DFT results

formula  functional  remark  thermochemical threshold energy at 0 K [eV]
gas-phase dissociative electron attachment e⁻ + ZnH(vinyl) → Zn(vinyl) + H⁻  CCSD(T)//ωB97X-D3(BJ)  not checked against measurements  2.71
gas-phase ion-pair formation e⁻ + TaCl3(OEt) → TaCl3⁻ + OEt⁺ (rearranged) + e⁻  r²SCAN-D4//ωB97X-D3(BJ)  not checked against measurements; a ground state's spin is unsure  9.60
the gas-phase ion-pair formation e⁻ + ZnH(OiPr) → ZnH⁻ + OiPr⁺ (rearranged) + e⁻  PBE0-D3(BJ)//ωB97X-D3(BJ)  not checked against measurements  8.48
the gas-phase dissociative electron attachment e⁻ + Re(O)Me → ReO + CH3⁻  PBE0-D3(BJ)//ωB97X-D3(BJ)  not checked against measurements; a ground state's spin is unsure; lacks the spin-orbit correction  3.30